{"compound": "the 180° domain wall on (010) in polar orthorhombic (Pca21) Hf0.5Zr0.5O2", "system": "with the tetragonal pattern reversed and the polar layers in register, which is locally Pbca, cations ordered in planes that alternate along c", "method": "r2SCAN", "remark": "not checked against measurements", "domain wall energy [mJ/m²]": -19.1, "E_b for whole-wall migration by one step, oxygen staying within its cation tetrahedron [mJ/m²]": 527.2, "polarization change across the domain wall, O staying in its cation tetrahedron [μC cm⁻²]": 103.7}
{"compound": "180° domain wall parallel to (10-10) in Al0.833Lu0.167N (wurtzite, P6_3mc)", "system": "zigzag-type IDB*, one random solid-solution snapshot, N = 216 sites", "method": "PBEsol on r2SCAN+rVV10 geometries", "remark": "not checked against measurements", "domain wall energy [mJ/m²]": 196, "mean barrier for sideways motion of the flat domain wall by one step [mJ/m²]": 444}
{"compound": "LiTaO3 (space group R3c), 180° domain boundary on (10-10)", "system": "X-wall, c-plane equibiaxial strain of -1%", "method": "LDA on r2SCAN+rVV10 geometries", "remark": "not checked against measurements; the cell's two walls differ", "domain wall energy [mJ/m²]": 83.6, "domain-wall motion barrier per unit wall area [mJ/m²]": 19.7}
{"compound": "180° domain wall parallel to (11-20) in BeO (wurtzite, P6_3mc)", "system": "armchair boundary between domains of opposite polarity", "method": "HSE06 on r2SCAN+rVV10 geometries", "remark": "not checked against measurements", "domain wall energy [mJ/m²]": 236.9, "domain-wall motion barrier per unit wall area [mJ/m²]": 296.6}
{"compound": "180° domain wall parallel to (11-20) in Zn0.917Mg0.083O (wurtzite, P6_3mc)", "system": "{11-20} inversion domain boundary, 240 sites, one random draw of the alloy disorder", "method": "r2SCAN+rVV10", "remark": "not checked against measurements", "domain wall energy [mJ/m²]": 209, "mean barrier for sideways motion of the flat domain wall by one step [mJ/m²]": 131}
{"compound": "the 180° domain wall on (21-30) in wurtzite SiC", "system": "an IDB* with a kink every 2½ cells, whose step moves those kinks, at -4% biaxial strain across the polar axis", "method": "HSE06 on r2SCAN+rVV10 geometries", "remark": "not checked against measurements", "domain wall energy [mJ/m²]": 656.6, "domain-wall motion barrier per unit wall area [mJ/m²]": 489.5}
{"compound": "180° domain wall parallel to (11-20) in AlP (wurtzite, P6_3mc)", "system": "armchair domain wall between opposite polarities, +3% biaxial strain transverse to the polar axis", "method": "r2SCAN+rVV10", "remark": "not checked against measurements", "domain wall energy [mJ/m²]": 199.3, "domain-wall motion barrier per unit wall area [mJ/m²]": 217.2, "polarization jump across the domain wall [μC cm⁻²]": 173.4}
{"compound": "180° domain wall on (010) in polar orthorhombic (Pca21) ZrO2", "system": "Pbca-like wall (tetragonal pattern reversed, polar layers in register), -2% biaxial strain across the polar axis", "method": "r2SCAN", "remark": "not checked against measurements", "domain wall energy [mJ/m²]": -51.9, "E_b for whole-wall migration by one step, oxygen staying within its cation tetrahedron [mJ/m²]": 389.3, "polarization change across the domain wall, O staying in its cation tetrahedron [μC cm⁻²]": 118.0}
{"compound": "180° domain wall parallel to (10-10) in Al0.667Gd0.333N (wurtzite, P6_3mc)", "system": "zigzag-type IDB*, one random solid-solution snapshot, N = 216 sites", "method": "r2SCAN+rVV10", "remark": "not checked against measurements; the walls aren't all flat", "domain wall energy [mJ/m²]": 108, "mean barrier for sideways motion of the flat domain wall by one step [mJ/m²]": 380}
{"compound": "180° domain wall parallel to (11-20) in Al0.500Ga0.500N (wurtzite, P6_3mc)", "system": "{11-20} inversion domain boundary, 240 sites, one random draw of the alloy disorder", "method": "LDA on r2SCAN+rVV10 geometries", "remark": "not checked against measurements", "domain wall energy [mJ/m²]": 357, "mean barrier for sideways motion of the flat domain wall by one step [mJ/m²]": 321}
{"compound": "180° domain wall parallel to (10-10) in Al0.833Mg0.083Si0.083N (wurtzite, P6_3mc)", "system": "zigzag-type IDB*, one random solid-solution snapshot, N = 216 sites", "method": "r2SCAN on r2SCAN+rVV10 geometries", "remark": "not checked against measurements", "domain wall energy [mJ/m²]": 253, "mean barrier for sideways motion of the flat domain wall by one step [mJ/m²]": 534}
{"compound": "180° domain wall on (010) in polar orthorhombic (Pca21) Zr0.929Ti0.071O2", "system": "tetragonal pattern flipped at the wall, polar layers unshifted, local structure as in the Pbca phase, one random solid-solution snapshot, N = 168 sites", "method": "PBEsol on r2SCAN+rVV10 geometries", "remark": "not checked against measurements", "domain wall energy [mJ/m²]": -9, "mean barrier for the wall to move one step, held flat (with oxygen crossing the cation plane) [mJ/m²]": 188}
{"compound": "180° domain wall parallel to (10-10) in Al0.583Y0.417N (wurtzite, P6_3mc)", "system": "zigzag-type IDB*, one random solid-solution snapshot, N = 216 sites", "method": "LDA on r2SCAN+rVV10 geometries", "remark": "not checked against measurements; the walls aren't all flat", "domain wall energy [mJ/m²]": 98, "mean barrier for sideways motion of the flat domain wall by one step [mJ/m²]": 240}
{"compound": "180° domain wall parallel to (10-10) in Al0.500Sc0.250Ga0.250N (wurtzite, P6_3mc)", "system": "zigzag-type IDB*, one random solid-solution snapshot, N = 216 sites", "method": "HSE06 on r2SCAN+rVV10 geometries", "remark": "not checked against measurements", "domain wall energy [mJ/m²]": 200, "mean barrier for sideways motion of the flat domain wall by one step [mJ/m²]": 386}
{"compound": "180° domain wall on (010) in polar orthorhombic (Pca21) Hf0.964La0.018Ta0.018O2", "system": "tetragonal pattern flipped at the wall, polar layers unshifted, local structure as in the Pbca phase, one random solid-solution snapshot, N = 168 sites", "method": "PBEsol on r2SCAN+rVV10 geometries", "remark": "not checked against measurements", "domain wall energy [mJ/m²]": -23}
{"compound": "180° domain wall parallel to (31-40) in CdSe (wurtzite, P6_3mc)", "system": "IDB* inversion domain boundary, kinks every 3½ unit cells, wall step by motion of these kinks", "method": "LDA on r2SCAN+rVV10 geometries", "remark": "not checked against measurements", "domain wall energy [mJ/m²]": 123.3, "domain-wall motion barrier per unit wall area [mJ/m²]": 51.3}